- monoclinic IGZO (P2/m), Al_Zn–O_i pair, Ga and Zn ordered in rows, charge -1, on the O site with 2 Ga at 1.89 to 1.90 Å and 2 Zn at 1.99 to 2.34 Å, atom: O with 1 Al at 1.76 Å, 1 Ga at 1.79 Å and 1 Zn at 2.04 Å, part of the defect: HSE06 ΔSCF on r²SCAN geometries (remark: such values missed their lab check) ΔEB(O 1s) relative to the perfect-crystal O site average -1.79 eV